A Ga atom (bonded to 4 O; 3.12 Å from the defect) at an O vacancy holding two H (charge 0; as two H on metals; the missing O was bonded to 2 In and 2 Zn; nearest metals Zn at 1.8 Å, Zn at 2.0 Å, In at 2.2 Å, Ga at 3.4 Å and Ga at 3.5 Å) in amorphous InGaZnO$_{4}$ quenched at 270 K/ps was studied in r2SCAN meta-GGA (remark: such values missed their lab check; a learned potential made the glass; includes a lasting rearrangement of the glass), where its ⁷¹Ga C_Q equals 15.4 MHz and its η (EFG) equals 0.50. Within r²SCAN+rVV10, scandium-doped HfO$_{2}$ in the polar Pca2_1 phase, Sc on 6.25% of cation sites with compensating V_O on 1.56% of O sites ((111) thin film under -3% biaxial strain, one quasirandom Hf$_{30}$Sc$_{2}$O$_{63}$ supercell) is found to have a volume/cation of 32.01 Å^3, an average polar distortion amplitude per anion, measured from the fluorite positions of 0.288 Å and a mean of the two in-plane normal stresses (positive in tension) of -13.5 GPa.